transition-state theory on HSE06-D3(BJ)//r2SCAN+rVV10 gives the reaction O-H* + Ni(EtCp)2 → O-Ni(EtCp)* + EtCpH (first ligand exchange) on hydroxylated (101) surface of α-cristobalite SiO₂, 4.9 OH nm⁻², all single silanols (periodic surface cell, 1.63 nm²) (remark: r2SCAN+rVV10 missed its lab check on barriers; a higher saddle may lie on the way; the products lie above the transition state) a log k (base 10, s⁻¹) referenced to the adsorbed state, T = 100 °C of 1.0, a log k (base 10, s⁻¹) referenced to the adsorbed state, T = 200 °C of 3.4, a log k (base 10, s⁻¹) referenced to the adsorbed state, T = 300 °C of 4.9 and a log k (base 10, s⁻¹) referenced to the adsorbed state, T = 400 °C of 6.0.